## rutile tin dioxide, substitutional Hg impurity at the Sn site (Hg_Sn), charge 0, spin 1, about D2h symmetry, nucleus: Sn with 6 O at 2.04 to 2.07 Å, 3.23 Å from the atom with the most spin, mean of 2 alike
r2SCAN on HSE06 geometries results
remark: the isotropic part lacks core polarization
a_iso(¹¹⁹Sn): 123 MHz
anisotropic ¹¹⁹Sn hyperfine coupling constant b (A∥ = a + 2b): -1.55 MHz